Calculated properties

With r²SCAN, we obtain for CGeY3 (Pnma) an avg. Bader vol. (Y) of 17.2 Å^3, an avg. Bader vol. (Ge) of 38.6 Å^3 and an avg. Bader vol. (C) of 21.5 Å^3. Calculations on Ca2Cu2MnPd5 (P4/mbm) with r²SCAN yield an avg. Bader vol. (Ca) of 12.6 Å^3, an avg. Bader vol. (Mn) of 13.6 Å^3, an avg. Bader vol. (Pd) of 20.8 Å^3 and an avg. Bader vol. (Cu) of 13.1 Å^3. With r²SCAN, we obtain for Al4NiSi2Th (P4/mmm) an avg. Bader vol. (Th) of 22.8 Å^3, an avg. Bader vol. (Ni) of 30.0 Å^3, an avg. Bader vol. (Al) of 8.1 Å^3 and an avg. Bader vol. (Si) of 26.1 Å^3. With r2SCAN+rVV10, we obtain for AuBrSe (Pnma) an avg. Bader vol. (Au) of 21.5 Å^3, an avg. Bader vol. (Se) of 24.5 Å^3 and an avg. Bader vol. (Br) of 31.6 Å^3. Calculations on AgBaSb (P-6m2) with r2SCAN+rVV10 yield an avg. Bader vol. (Ba) of 28.8 Å^3, an avg. Bader vol. (Ag) of 27.4 Å^3 and an avg. Bader vol. (Sb) of 38.2 Å^3. Calculations on BiLa6Sb3Te2 (C2/m) with r2SCAN+rVV10 yield an avg. Bader vol. (La) of 24.7 Å^3, an avg. Bader vol. (Bi) of 46.3 Å^3, an avg. Bader vol. (Sb) of 44.6 Å^3 and an avg. Bader vol. (Te) of 44.2 Å^3. With r²SCAN, we obtain for Ba2Ag4InGe3 (P-4m2) an avg. Bader vol. (Ba) of 26.5 Å^3, an avg. Bader vol. (Ag) of 22.8 Å^3, an avg. Bader vol. (In) of 23.9 Å^3 and an avg. Bader vol. (Ge) of 23.7 Å^3. Calculations on CeNaO12P4 (P21/c) with r2SCAN+U yield an avg. Bader vol. (Na) of 9.1 Å^3, an avg. Bader vol. (Ce) of 17.4 Å^3, an avg. Bader vol. (P) of 2.8 Å^3 and an avg. Bader vol. (O) of 16.3 Å^3. Calculations on Ca4Fe3H22Mg4 (P-43m) with r²SCAN yield an avg. Bader vol. (Ca) of 12.9 Å^3, an avg. Bader vol. (Mg) of 5.5 Å^3, an avg. Bader vol. (Fe) of 11.5 Å^3 and an avg. Bader vol. (H) of 8.4 Å^3. With r²SCAN, we obtain for InSn (P4/mmm) an avg. Bader vol. (In) of 25.9 Å^3 and an avg. Bader vol. (Sn) of 28.2 Å^3. Calculations on Au6CaSn2 (P4/mmm) with r²SCAN yield an avg. Bader vol. (Ca) of 16.2 Å^3, an avg. Bader vol. (Au) of 21.8 Å^3 and an avg. Bader vol. (Sn) of 23.8 Å^3. Calculations on AgPd6Ti (P4/mmm) with r²SCAN yield an avg. Bader vol. (Ti) of 9.5 Å^3, an avg. Bader vol. (Pd) of 16.1 Å^3 and an avg. Bader vol. (Ag) of 15.0 Å^3. Calculations on CuO3Se (C2/m) with r2SCAN+U+rVV10 yield an avg. Bader vol. (Cu) of 11.6 Å^3, an avg. Bader vol. (Se) of 15.2 Å^3 and an avg. Bader vol. (O) of 14.0 Å^3. Calculations on CSbTi4 (C2/c) with r²SCAN yield an avg. Bader vol. (Ti) of 13.0 Å^3, an avg. Bader vol. (C) of 14.6 Å^3 and an avg. Bader vol. (Sb) of 28.4 Å^3. With r2SCAN+U+rVV10, we obtain for I6MgMn2 (C2/m) an avg. Bader vol. (Mg) of 6.5 Å^3, an avg. Bader vol. (Mn) of 13.6 Å^3 and an avg. Bader vol. (I) of 45.5 Å^3. Calculations on In2PdZr (Cmcm) with r²SCAN yield an avg. Bader vol. (Zr) of 17.4 Å^3, an avg. Bader vol. (Pd) of 21.5 Å^3 and an avg. Bader vol. (In) of 21.2 Å^3. With r²SCAN, we obtain for BiInMg2O6 (R3) an avg. Bader vol. (Bi) of 13.0 Å^3, an avg. Bader vol. (Mg) of 4.7 Å^3, an avg. Bader vol. (In) of 12.0 Å^3 and an avg. Bader vol. (O) of 13.9 Å^3. Calculations on Al6PtY2 (P-3m1) with r²SCAN yield an avg. Bader vol. (Y) of 16.3 Å^3, an avg. Bader vol. (Pt) of 33.6 Å^3 and an avg. Bader vol. (Al) of 17.3 Å^3. With r2SCAN+rVV10, we obtain for Ba2Rb3S6U (C2/m) an avg. Bader vol. (Rb) of 29.5 Å^3, an avg. Bader vol. (Ba) of 27.7 Å^3, an avg. Bader vol. (U) of 18.8 Å^3 and an avg. Bader vol. (S) of 36.0 Å^3. Calculations on Cs2O7SrU2 (I4/mmm) with r2SCAN+U yield an avg. Bader vol. (Cs) of 34.4 Å^3, an avg. Bader vol. (Sr) of 17.9 Å^3, an avg. Bader vol. (U) of 15.3 Å^3 and an avg. Bader vol. (O) of 15.6 Å^3. With r²SCAN, we obtain for CoCuLa2 (P21/m) an avg. Bader vol. (La) of 25.1 Å^3, an avg. Bader vol. (Co) of 22.7 Å^3 and an avg. Bader vol. (Cu) of 21.9 Å^3. Calculations on Sr2PtZnN (P21/m) with r²SCAN yield an avg. Bader vol. (Sr) of 19.2 Å^3, an avg. Bader vol. (Pt) of 36.6 Å^3, an avg. Bader vol. (Zn) of 16.9 Å^3 and an avg. Bader vol. (N) of 19.0 Å^3. With r²SCAN, we obtain for B2Fe5Sc2Si (Pbam) an avg. Bader vol. (Sc) of 9.6 Å^3, an avg. Bader vol. (Fe) of 12.2 Å^3, an avg. Bader vol. (Si) of 14.3 Å^3 and an avg. Bader vol. (B) of 9.6 Å^3. With r²SCAN, we obtain for Sc3Zn4Zr (P4/mmm) an avg. Bader vol. (Sc) of 12.2 Å^3, an avg. Bader vol. (Zr) of 17.4 Å^3 and an avg. Bader vol. (Zn) of 23.4 Å^3.